DFT results

## Pt<sub>2</sub>SeS (#69)
DFT-LDA results
remark: doubtful: it includes the strain energy of another functional's geometry
energy of mixing from PtS and PtSe in the P42/mmc structure: 24.20 meV/atom